First-principles data

## Mo2C in Pbcn, (010) surface, 6.0 Å film
DFT-PBE results
density of states within about 0.2 eV of the Fermi level: 0.771 states/eV per atom

## Ge3 La3 Sc1 (11-20) in P-6m2, 11.7 Å film
DFT-r2SCAN results
density of states within about 0.2 eV of the Fermi level: 0.475 states/eV per atom

## delafossite PdCoO2 (11-20), 7.0 Å film
DFT (LDA) results
density of states within about 0.2 eV of the Fermi level: 0.553 states/eV per atom

## Ni1 W1 (110) in P4/mmm, 5.6 Å film
AM05 results
density of states within about 0.2 eV of the Fermi level: 1.195 states/eV per atom